Simulation summary

| Formula | Space group | Case | Method | Result |
|---|---|---|---|---|
| NiTeSe | P3m1 | - | DFT (PBEsol) | N(E) within ~0.2 eV of E_F 0.479 states/eV per atom; Fermi velocity averaged over the Fermi surface 5.597 10⁵ m/s |
| rhodium (Rh) | Fm-3m | (311) facet, 9.1 Å slab | BLYP | N(E) within ~0.2 eV of E_F 1.768 states/eV per atom |